{"formula": "chalcopyrite-type zinc germanium phosphide", "case": "Nb_Ge, on 1 of 8 sublattice sites", "xc": "r2SCAN", "net μ_spin per cell [μB]": 1, "max. atomic spin moment ms [μB]": 0.568}
{"formula": "germanium difluoride", "sg": "P2₁2₁2₁", "case": "Bi_Ge, on 1 of 8 sublattice sites", "xc": "LDA+U", "net μ_spin per cell [μB]": 1, "max. atomic spin moment ms [μB]": 0.334}
{"formula": "MgMnCr₄Se₈", "sg": "F4̄3m", "case": "neutral Mgᵢ, supercell size: 28 atoms", "xc": "r2SCAN", "net μ_spin per cell [μB]": 36, "max. atomic spin moment ms [μB]": 4.287}
{"formula": "delafossite YCuO₂", "sg": "R3̄m", "case": "H_O, on 1 of 14 sublattice sites", "xc": "r²SCAN+D3(BJ)", "remark": "doubtful: the moment doesn't fit the electron count, so bands are partly filled on this k-mesh", "net μ_spin per cell [μB]": 0.556, "max. atomic spin moment ms [μB]": 0.012}
{"formula": "double perovskite NaMgLaWO₆", "sg": "C2/m", "case": "Sr_Na, on 1 of 4 sublattice sites", "xc": "MS-PBEl", "remark": "doubtful: the moment doesn't fit the electron count, so bands are partly filled on this k-mesh", "net μ_spin per cell [μB]": 0.788, "max. atomic spin moment ms [μB]": 0.214}
{"formula": "MgO₈Cl₂", "sg": "P2₁/c", "case": "N_O (site 4 of 4), on 1 of 32 sublattice sites", "xc": "r2SCAN", "net μ_spin per cell [μB]": 1, "max. atomic spin moment ms [μB]": 0.516}
{"formula": "CsRb₄I₅", "sg": "R3̄m", "case": "Sr_Rb (site 2 of 2), on 1 of 12 sublattice sites", "xc": "r²SCAN+D3(BJ)-ATM", "remark": "doubtful", "net μ_spin per cell [μB]": 0.206, "max. atomic spin moment ms [μB]": 0.011}
{"formula": "CsLaTe₂", "sg": "P6₃/mmc", "case": "Bi_Te, 6.25% Bi doping", "xc": "r2SCAN", "net μ_spin per cell [μB]": 1, "max. atomic spin moment ms [μB]": 0.484}
{"formula": "MgCoCrS₄", "sg": "Imma", "case": "Al_Cr, on 1 of 4 sublattice sites", "xc": "r²SCAN+rVV10", "net μ_spin per cell [μB]": 9, "max. atomic spin moment ms [μB]": 2.843}
{"formula": "copper(II) hexafluorosilicate", "sg": "P1̄", "case": "neutral Fᵢ, supercell size: 32 atoms", "xc": "r2SCAN", "remark": "doubtful", "net μ_spin per cell [μB]": 5}
{"formula": "Cd3Zn3S4Se2", "sg": "P-4m2", "case": "neutral Zn vacancy (next to 4 S), 24-atom cell", "xc": "rev-vdW-DF2", "remark": "doubtful: the moment doesn't fit the electron count, so bands are partly filled on this k-mesh", "net μ_spin per cell [μB]": 0.724, "max. atomic spin moment ms [μB]": 0.100}
{"formula": "Al₅PSb₄", "sg": "I4̄", "case": "neutral V_Al (next to 4 Sb), supercell size: 40 atoms", "xc": "r2SCAN", "remark": "doubtful: the moment doesn't fit the electron count, so bands are partly filled on this k-mesh", "net μ_spin per cell [μB]": 0.750, "max. atomic spin moment ms [μB]": 0.071}